First-principles data

compound  space group  case  functional  result
Ta2Ti8C5  P-1  neutral V_Ti defect (site 2 of 4), periodic cell with 30 atoms  PBEsol  average DOS within approximately ±0.4 eV of the Fermi level 0.660 states/eV per atom
In2Au3PdCa2  P3m1  Sr_Ca defect (14-fold site), 1 in every 8 substituted  PBEsol  average DOS within approximately ±0.4 eV of the Fermi level 0.433 states/eV per atom
NbHf2C3  P-3m1  Ti_Nb defect, 1 in every 4 substituted  PBEsol  average DOS within approximately ±0.4 eV of the Fermi level 0.240 states/eV per atom
Ag3SrBa2O6  C2/m  -  HSEsol  average DOS within approximately ±0.4 eV of the Fermi level 0.127 states/eV per atom; mixing enthalpy with respect to P4/mmm SrAgO2 and P4/mmm BaAgO2 5.981 meV per atom
Ir4Mo11Cd  P1  pair arrangement: intermediate  PBEsol  average DOS within approximately ±0.4 eV of the Fermi level 0.950 states/eV per atom; E_int of the pair (< 0 for attraction) 0.010 eV
Ta2TiZrSi8  C2  Nb_Ta defect, 1 in every 6 substituted  WC  average DOS within approximately ±0.4 eV of the Fermi level 0.418 states/eV per atom
CuRh3Ca2Sb4  P-4m2  neutral V_Sb defect (site 2 of 3), periodic cell with 30 atoms  HSE06  average DOS within approximately ±0.4 eV of the Fermi level 0.443 states/eV per atom
Ni2MgP2  I4/mmm  -  r²SCAN+rVV10  average DOS within approximately ±0.4 eV of the Fermi level 0.412 states/eV per atom